Calculated properties

hybrid DFT (HSE06) gives triclinic Pd8NiPt3 (space group P1, No. 1) (remark: doubtful: it includes the strain energy of another functional's geometry) a formation energy of -0.09 eV/atom. PET-OMat-S (machine-learned potential) predicts that monoclinic Ba8Zn4N4SbAs2P (space group Cm, No. 8) has a formation energy of -0.73 eV/atom. MACE-MPA-0 (machine-learned potential) gives monoclinic Cu2HfS2Se (space group C2/m, No. 12) a formation energy of -0.84 eV/atom. hybrid DFT (HSE06) gives hexagonal CaScB4 (space group P6/mmm, No. 191) (remark: doubtful: it includes the strain energy of another functional's geometry) a formation energy of -0.52 eV/atom.